Calculated properties

r²SCAN predicts that H interstitial in an amorphous Ga-Zn mixed oxide (Ga:Zn = 2:1 by moles of metal) (total charge -1, r(H–Zn) = 1.63 Å, r(H–Ga) = 1.79 Å, r(H···O) = 2.42 Å to the nearest O) (remark: a learned potential made the glass; this method's wavenumbers just missed their lab check) has an ω<sub>max</sub> of H (harmonic) of 1554 cm^-1 and a Bader net charge on hydrogen of -0.44 e.
r²SCAN gives H_O in low-density a-InGaZnO<sub>4</sub> (5.53 g/cm³) (total charge +1, r(H–Zn) = 1.76 Å, r(H–In) = 1.82 Å, r(H···O) = 2.58 Å to the nearest O) (remark: a learned potential made the glass; this method's wavenumbers just missed their lab check) an ω<sub>max</sub> of H (harmonic) of 1643 cm^-1 and a Bader net charge on hydrogen of -0.42 e.
r²SCAN predicts that interstitial H in amorphous In-Zn oxide (In:Zn = 1:1) (charge -1, with H bonded to Zn at 1.64 Å, In at 2.09 Å, In at 2.31 Å, and 2.36 Å from the nearest O) (remark: a learned potential made the glass; this method's wavenumbers just missed their lab check) has an ω<sub>max</sub> of H (harmonic) of 1487 cm^-1 and a Bader net charge on hydrogen of -0.44 e.
r²SCAN predicts that an H at an O vacancy site in amorphous Ga Zn oxide with Ga and Zn in the atomic ratio 1:2 (charge: -1, H–Zn bond: 1.56 Å, nearest O to H: 2.84 Å) (remark: a learned potential made the glass; this method's wavenumbers just missed their lab check) has an ω<sub>max</sub> of H (harmonic) of 1752 cm^-1 and a Bader net charge on hydrogen of -0.37 e.
r²SCAN gives an H at an O vacancy site in amorphous In Ga oxide with In and Ga in the atomic ratio 1:1 (total charge +1, r(H–Ga) = 1.66 Å, r(H–In) = 1.96 Å, r(H···O) = 2.58 Å to the nearest O) (remark: a learned potential made the glass; this method's wavenumbers just missed their lab check) an ω<sub>max</sub> of H (harmonic) of 1609 cm^-1 and a Bader net charge on hydrogen of -0.47 e.
r²SCAN predicts that an H at an O vacancy site in amorphous In Ga oxide with In and Ga in the atomic ratio 1:2 (charge: +1, H–Ga bond: 1.55 Å, nearest O to H: 2.74 Å) (remark: a learned potential made the glass; this method's wavenumbers just missed their lab check) has an ω<sub>max</sub> of H (harmonic) of 1933 cm^-1 and a Bader net charge on hydrogen of -0.38 e.
r²SCAN gives H interstitial in amorphous In-Ga-Zn-O (In:Ga:Zn = 4:2:3) (charge state q = -1, hydrogen forming 1.70 and 1.75 Å bonds to Zn and a bond of 2.39 Å to In, with its nearest O at 2.67 Å) (remark: a learned potential made the glass; this method's wavenumbers just missed their lab check) an ω<sub>max</sub> of H (harmonic) of 1402 cm^-1 and a Bader net charge on hydrogen of -0.47 e.
r²SCAN predicts that an O vacancy holding one H in amorphous Ga-Zn oxide (Ga:Zn = 1:5) (charge +1, with H bonded to Ga at 1.59 Å, Zn at 1.74 Å, and 2.75 Å from the nearest O) (remark: a learned potential made the glass; this method's wavenumbers just missed their lab check) has an ω<sub>max</sub> of H (harmonic) of 1920 cm^-1 and a Bader net charge on hydrogen of -0.42 e.
r²SCAN gives an H at an O vacancy site in amorphous In Ga oxide with In and Ga in the atomic ratio 3:1 (total charge +1, r(H–Ga) = 1.76 Å, r(H–In) = 1.86 Å, r(H···O) = 2.58 Å to the nearest O) (remark: a learned potential made the glass; this method's wavenumbers just missed their lab check) an ω<sub>max</sub> of H (harmonic) of 1372 cm^-1 and a Bader net charge on hydrogen of -0.43 e.
r²SCAN gives an O vacancy occupied by a single H atom in amorphous In-Ga-Zn-O (In:Ga:Zn = 1:2:1) (charge: +1, H–Ga bond: 1.57 Å, nearest O to H: 2.72 Å) (remark: a learned potential made the glass; this method's wavenumbers just missed their lab check) an ω<sub>max</sub> of H (harmonic) of 1858 cm^-1 and a Bader net charge on hydrogen of -0.41 e.
r²SCAN predicts that an O vacancy occupied by a single H atom in amorphous In-Ga-Zn-O (In:Ga:Zn = 10:1:1) (q = -1, H–In = 1.89 and 2.13 Å, nearest O at 2.48 Å from H) (remark: a learned potential made the glass; this method's wavenumbers just missed their lab check) has an ω<sub>max</sub> of H (harmonic) of 1252 cm^-1 and a Bader net charge on hydrogen of -0.48 e.
r²SCAN predicts that H interstitial in amorphous In-Ga-Zn-O (In:Ga:Zn = 2:1:3) (total charge -1, r(H–Zn) = 1.62 Å, r(H–In) = 1.89 Å, r(H···O) = 2.24 Å to the nearest O) (remark: a learned potential made the glass; this method's wavenumbers just missed their lab check) has an ω<sub>max</sub> of H (harmonic) of 1567 cm^-1 and a Bader net charge on hydrogen of -0.41 e.
r²SCAN predicts that H interstitial in amorphous In-Ga-Zn-O (In:Ga:Zn = 2:1:1) (charge: -1, H–In bond: 1.77 Å, nearest O to H: 2.78 Å) (remark: a learned potential made the glass; this method's wavenumbers just missed their lab check) has an ω<sub>max</sub> of H (harmonic) of 1587 cm^-1 and a Bader net charge on hydrogen of -0.41 e.
r²SCAN predicts that an O vacancy holding one H in amorphous In-Zn oxide (In:Zn = 1:2) (charge +1, with H bonded to Zn at 1.69 Å, Zn at 1.71 Å, Zn at 2.15 Å, and 2.67 Å from the nearest O) (remark: a learned potential made the glass; this method's wavenumbers just missed their lab check) has an ω<sub>max</sub> of H (harmonic) of 1442 cm^-1 and a Bader net charge on hydrogen of -0.45 e.
r²SCAN gives an O vacancy occupied by a single H atom in amorphous In-Ga-Zn-O (In:Ga:Zn = 1:1:2) (total charge +1, r(H–Ga) = 1.63 Å, r(H–Zn) = 1.89 Å, r(H···O) = 2.64 Å to the nearest O) (remark: a learned potential made the glass; this method's wavenumbers just missed their lab check) an ω<sub>max</sub> of H (harmonic) of 1676 cm^-1 and a Bader net charge on hydrogen of -0.47 e.
r²SCAN gives interstitial H in amorphous In-Ga-Zn oxide (In:Ga:Zn = 3:1:1) (charge -1, with H bonded to In at 1.87 Å, In at 1.94 Å, and 2.48 Å from the nearest O) (remark: a learned potential made the glass; this method's wavenumbers just missed their lab check) an ω<sub>max</sub> of H (harmonic) of 1428 cm^-1 and a Bader net charge on hydrogen of -0.43 e.
r²SCAN gives H interstitial in an amorphous In-Ga mixed oxide (In:Ga = 2:1 by moles of metal) (q = -1, H–In = 1.93 and 1.94 Å, nearest O at 2.42 Å from H) (remark: a learned potential made the glass; this method's wavenumbers just missed their lab check) an ω<sub>max</sub> of H (harmonic) of 1518 cm^-1 and a Bader net charge on hydrogen of -0.50 e.
r²SCAN predicts that H interstitial in amorphous In<sub>2</sub>O<sub>3</sub> (q = -1, H–In = 1.90 and 2.04 Å, nearest O at 2.57 Å from H) (remark: a learned potential made the glass; this method's wavenumbers just missed their lab check) has an ω<sub>max</sub> of H (harmonic) of 1387 cm^-1 and a Bader net charge on hydrogen of -0.47 e.
r²SCAN gives an O vacancy occupied by a single H atom in amorphous In-Ga-Zn-O (In:Ga:Zn = 3:1:2) (defect charge state +1, H environment: 3 bonded In (1.92, 2.02, 2.34 Å), nearest O (2.64 Å)) (remark: a learned potential made the glass; this method's wavenumbers just missed their lab check) an ω<sub>max</sub> of H (harmonic) of 1310 cm^-1 and a Bader net charge on hydrogen of -0.48 e.
r²SCAN predicts that an O vacancy holding one H in amorphous In-Ga-Zn oxide (In:Ga:Zn = 1:3:6) (charge -1, with H bonded to Zn at 1.73 Å, In at 1.88 Å, and 2.55 Å from the nearest O) (remark: a learned potential made the glass; this method's wavenumbers just missed their lab check) has an ω<sub>max</sub> of H (harmonic) of 1576 cm^-1 and a Bader net charge on hydrogen of -0.46 e.
r²SCAN predicts that an O vacancy holding one H in amorphous In-Sn-Zn oxide (In:Sn:Zn = 1:1:1) (charge +1, with H bonded to Sn at 1.89 Å, In at 1.96 Å, In at 2.36 Å, and 2.58 Å from the nearest O) (remark: a learned potential made the glass; this method's wavenumbers just missed their lab check) has an ω<sub>max</sub> of H (harmonic) of 1403 cm^-1 and a Bader net charge on hydrogen of -0.48 e.
r²SCAN predicts that an H at an O vacancy site in amorphous In Zn oxide with In and Zn in the atomic ratio 2:1 (total charge -1, r(H–Zn) = 1.78 Å, r(H–In) = 2.06 Å, r(H···O) = 2.56 Å to the nearest O) (remark: a learned potential made the glass; this method's wavenumbers just missed their lab check) has an ω<sub>max</sub> of H (harmonic) of 1080 cm^-1 and a Bader net charge on hydrogen of -0.50 e.
r²SCAN predicts that H interstitial in amorphous In-Ga-Zn-O (In:Ga:Zn = 1:3:2) (total charge -1, r(H–Zn) = 1.83 Å, r(H–In) = 1.97 Å, r(H···O) = 2.42 Å to the nearest O) (remark: a learned potential made the glass; this method's wavenumbers just missed their lab check) has an ω<sub>max</sub> of H (harmonic) of 1179 cm^-1 and a Bader net charge on hydrogen of -0.45 e.
r²SCAN predicts that interstitial H in amorphous In-Ga-Zn oxide (In:Ga:Zn = 3:2:1) (charge -1, with H bonded to In at 2.00 Å, In at 2.02 Å, and 2.69 Å from the nearest O) (remark: a learned potential made the glass; this method's wavenumbers just missed their lab check) has an ω<sub>max</sub> of H (harmonic) of 1220 cm^-1 and a Bader net charge on hydrogen of -0.49 e.